HSE run on baddeleyite (zirconium dioxide), Si_Zr-Nb_Zr complex, charge -1, spin 1, about C1 symmetry, nucleus: Zr with 7 O at 2.07 to 2.26 Å, 3.45 Å from the atom with the most spin (remark: hardly checked against measurements for such a metal; the isotropic part is numerically unsure by about 3 MHz; the isotropic part lacks core polarization) finished: zirconium-91 principal hyperfine coupling (smallest in magnitude) = -3.29 MHz, intermediate-magnitude principal value of the ⁹¹Zr hyperfine tensor = -3.73 MHz, largest-magnitude principal value of the ⁹¹Zr hyperfine tensor = -4.23 MHz